Simulation summary

| compound | symmetry | system | method | remark | isotropic ⁶⁹Ga hyperfine coupling a [MHz] | axial ⁶⁹Ga hyperfine coupling b (A∥ = a + 2b) [MHz] |
|---|---|---|---|---|---|---|
| beta-Ga2O3 | C2/m | P on O's site, charge 0, spin 1/2, on the O site with 3 Ga at a mean 1.91 Å, about Cs symmetry, nucleus: Ga with 6 O at 1.94 to 2.08 Å, 4.51 Å from the atom with the most spin, mean of 2 alike | DD-PBE0 on HSE06 geometries | this charge is never the stable one; the isotropic part lacks core polarization | 17.8 | 1.82 |
| hexagonal GaN | - | Fe_Ga-V_N, charge +3, spin 5/2, about C3v symmetry, nucleus: Ga with 4 N at 1.93 to 1.97 Å, 3.29 Å from the atom with the most spin, mean of 6 alike | PBEsol on HSE06 geometries | the isotropic part lacks core polarization | 14.5 | 1.57 |
| InGaZnO4 | P2/m | Hf on In's site next to a vacancy of In, Ga and Zn ordered in rows, charge -1, spin 1/2, on the In site with 6 O at a mean 2.19 Å and the In site with 6 O at a mean 2.19 Å, about C1 symmetry, nucleus: Ga with 5 O at 1.87 to 2.17 Å, 4.8 Å from the atom with the most spin | DD-PBE0 on HSE06 geometries | the isotropic part lacks core polarization | -3.06 | 0.21 |